First-principles data

Q: What does DFT-PBEsol give for Ga2NP in P3m1 (on the lattice of Al2NP)?
A: The B0 is 132 GPa.